{"formula": "Cs2Pr2PaSe6", "sg": "C2/m", "xc": "r²SCAN+rVV10", "energy of formation [eV/atom]": -1.92}
{"formula": "tetragonal Br₂GdO₂Y", "sg": "P4mm, #99", "xc": "r²SCAN+rVV10 shifted to the HSE06 gap", "onset of direct absorption at 1 per μm [eV]": 5.74, "theoretical onset above band gap [eV]": 0.14, "onset of direct absorption at 10 per μm [eV]": 6.07, "direct absorption at 589 nm [per μm]": 0.00, "efficiency of an ideal solar cell 0.5 μm thick by direct absorption [%]": 0.0}
{"formula": "orthorhombic EuH₄N₁₂P₆", "sg": "Fmm2, #42", "xc": "DFT-r2SCAN", "bulk modulus [GPa]": 102}
{"formula": "trigonal CsCu₃O₂", "sg": "P3̄m1, #164", "xc": "DFT-r2SCAN", "theoretical least direct gap [eV]": 1.80}
{"formula": "cubic AlIrPdTi", "sg": "F4̄3m, #216", "xc": "DFT-r2SCAN", "reflectance (450 nm) [%]": 39, "reflectance (550 nm) [%]": 43, "reflectance (633 nm) [%]": 38, "reflectance (650 nm) [%]": 39}
{"formula": "trigonal Cl₆SnZr", "sg": "P3̄1c, #163", "xc": "r²SCAN+rVV10", "energy of formation [eV/atom]": -1.80}
{"formula": "rhombohedral Ti₂Zn₉Zr", "sg": "R3̄m, #166", "xc": "DFT-r2SCAN", "shear modulus [GPa]": 69.1, "Young's modulus [GPa]": 173, "Poisson ratio": 0.25, "density [g/cm³]": 7.15, "hydrostatic bulk modulus [GPa]": 116, "universal anisotropy index": 0.08}
{"formula": "YZr5N6", "sg": "C2/m", "xc": "DFT-r2SCAN", "elastic constant (C11) [GPa]": 443, "elastic constant (C12) [GPa]": 138, "elastic constant (C13) [GPa]": 156, "elastic constant (C22) [GPa]": 444, "elastic constant (C23) [GPa]": 161, "elastic constant (C33) [GPa]": 421}